{"formula": "V3NiN", "sg": "Pm-3m", "case": "on the lattice of V3PtN", "xc": "hybrid DFT (HSE06)", "remark": "doubtful: the cells may be in different spin or electronic states, so their differences needn't come from the stated change", "density of states within about 0.2 eV of the Fermi level [states/eV per atom]": 0.302}
{"formula": "HfRh5", "sg": "Cmmm, #65", "case": "(001)-plane biaxial strain: +1%, cell clamped out of plane", "xc": "hybrid DFT (HSE06)", "density of states within about 0.2 eV of the Fermi level [states/eV per atom]": 0.716, "energy relative to the unstrained cell [meV/atom]": 5.085, "mean in-plane stress, positive in tension [GPa]": 5.444}